Calculated properties

r2SCAN+U+rVV10 run on triclinic AgCu2PuCl8 in P-1, triclinic finished: E_hull = 59 meV/atom, crystal density = 4.33 g/cc, formation energy per atom including spin-orbit coupling = -1.239 eV/atom
r²SCAN run on orthorhombic Y2ScB6 in Pbam, orthorhombic finished: formation energy = -0.63 eV/atom
r2SCAN+rVV10 shifted to the HSE06 gap run on rhombohedral KNaAl2Br8 in R-3, rhombohedral finished: n(E ⊥ c) at 589 nm = 1.78, RI at 589 nm (along c) = 1.77
HSE run on tetragonal CmMnSbO in P4/nmm, tetragonal finished: calculated Eg = 0.95 eV
r2SCAN+rVV10 run on monoclinic Cs3LiU2Se6 in C2/m, monoclinic finished: spontaneous magnetization = 0.12 T, spin polarization of the density of states at the Fermi level = 100 %
r²SCAN run on RuPtGaAl in F-43m finished: average Bader charge of Ru = -1.10 e, average Bader charge of Pt = -1.80 e, average Bader charge of Ga = 0.74 e, average Bader charge of Al = 2.16 e
r2SCAN+rVV10 run on triclinic C10H6Br2O2S3 in P-1, triclinic finished: sulfur 3p occupation number per atom = 3.0, occupied S 3p band centre relative to the VBM = -4.49 eV, bromine 4p occupation number per atom = 4.9, occupied Br 4p band centre relative to the VBM = -3.01 eV
r2SCAN + SOC run on trigonal ScZr2Co3 in P-3m1, trigonal finished: MAE per unit volume = 0.055 MJ/m³, magnetocrystalline anisotropy (MCA) = 0.011 meV per magnetic atom, anisotropy field = 0.55 T, hardness parameter κ = 1.03, BH_max limit = 13 kJ/m³, spin-only saturation magnetization μ₀M_s = 0.26 T